Simulation summary

- La6Pt3Cd2As7 (#160), spin-restricted: r2SCAN E_form -1.4 eV per atom
- trigonal GeSb4Te7: HSE06 theoretical minimum vertical gap between the valence and conduction bands 0.27 eV
- ScAl2SbTe6 (#6): r2SCAN+D3 V/N 32 Å3/atom
- RbPN2 (#227): r2SCAN crystal density 4.55 g/cc, decomposition energy (negative if stable) 52 meV atom⁻¹